First-principles data

- Sc2CBr2 in #164: HSE06 computed smallest valence-to-conduction band separation at the same k-point 2.04 eV
- Co3ZnSb4O14 in #173: r2SCAN+U density ρ 5.61 g cm⁻³, E_compound − E_competing phases 113 meV atom⁻¹